First-principles data

compound  case  method  remark  result
pristine (101) facet of anatase TiO$_{2}$  surface Ti atom (bonded to 5 O; 4.5 Å below the adsorbate-free surface's top heavy atom) beside reacted XeF2 (split into Xe (with no bond to the surface) and 2 × F (on Ti)), coverage = 0.86/nm2  HSE06 ΔSCF on r²SCAN+rVV10 geometries  its lab check passed, but had no case like this; its calibration, in a metal, may not carry over; other products may be lower; less sure for a transition metal in a compound  BE(Ti 2p3/2) relative to E$_{vac}$ of the surface prior to adsorption (single-line experimental calibration) 463.51 eV
clean TiN(100) surface  surface Ti atom (bonded to 5 N, and to Cl of the adsorbate; level with the adsorbate-free surface's top heavy atom; one of 3 alike) beside intact adsorbed WOCl4, coverage = 0.86/nm2  r²SCAN ΔSCF on r²SCAN+rVV10 geometries  its lab check passed, but had no case like this; its calibration, in a metal, may not carry over  Ti 2p3/2 binding energy (referenced to the Fermi level, calibrated to one measured line) 455.04 eV